* CsCl-type RuAl bicrystal with W-for-Al substitution at its Σ5 (210)[001] symmetric tilt boundary, GB solute coverage = 0.84 atoms nm⁻²: r²SCAN (remark: not checked against measurements; the solute's site lies off the boundary plane) segregation energy from the same sort of site in bulk RuAl (negative if bound) at the most stable site 0.17 eV